K2BaSiS4 in I-42m | HSEsol | computed energy gap 4.1 eV
ZnBe2N2 in Immm | BEEF-vdW | computed energy gap 1.8 eV
lithium iron fluoride (Li$_2$FeF$_6$) in P4$_2$/mnm | r2SCAN+U | density 3.25 g/cc | energy relative to competing phases -4 meV atom⁻¹
NdCuW2O8 in P-1 | hybrid DFT (HSE06) (remark: 4f levels left out) | computed minimum direct energy gap 2.85 eV
(H$_3$O)$_2$NaAl$_3$F$_{12}$ in P6$_3$/mmc | GW (G₀W₀@r2SCAN) | computed energy gap 12.8 eV
intermetallic YOsGa$_2$ in P6$_3$/mmc | DFT (r2SCAN) | total magnetic moment per atom 0.0 μB/atom
Y$_2$V$_2$O$_3$S$_2$ in I4/mmm | r2SCANh | max. atomic moment 1.91 μB | saturation magnetic polarisation J$_s$ 0.00 T | ferromagnetic stabilization energy relative to the lowest competing magnetic order -416 meV per magnetic atom
Mn$_3$Ni$_3$GeAs$_2$ in P3m1 | DFT (r2SCAN) | formation energy from the elements -0.4 eV per atom
lithium chromium nitride (Li$_2$CrN$_2$) in P$\bar{3}$m1 | DFT (r2SCAN) | mean atomic volume 8 Å^3/atom
strontium lead lutetium oxide (SrPbLu$_2$O$_6$) in R3 | DFT (r2SCAN) | mean atomic volume 14 Å^3/atom
CdBi in R-3m | DFT (r2SCAN) | formation energy from the elements 0.1 eV per atom
zinc gallium tin phosphide (Zn$_7$Ga$_{11}$Sn$_7$P$_{25}$) in P1 | DFT (r2SCAN) | mean atomic volume 22 Å^3/atom